First-principles data

compound; symmetry; observed; theory; result
Cd₂ISb; P4̄m2, no. 115; -; DD-r2SCANH with spin-orbit coupling; DD-r2SCANH minimum direct gap minus fundamental gap 0.00 eV
Na₃NbO₄; Pmn2₁, no. 31; Na3NbO4 (form A, monoclinic, C2/m): density = 3.84 g/cm³ (X-ray density, Z = 8, X-ray powder diffraction); r²SCAN; "density ρ 2.99 g cm⁻³; crystal binding energy relative to isolated atoms 5.02 eV/atom"